Simulation summary

formula	space group	case	functional	softest optical mode frequency at q = 0 (negative if unstable) [cm^-1]
B2 MgTl	Pm-3m, cubic	+0.75% (001) biaxial strain	PET-MAD-S 1.6 (machine-learned potential)	144.4
Hf5TaC4	P3m1, trigonal	-	PET-OMat-S (machine-learned potential)	-33.39
VRe4	Fmmm, orthorhombic	-	DFT-PBE	-92.43
CaCd2As2	P-3m1	-0.5% biaxial strain in the (0001) plane	DFT-PBE	64.02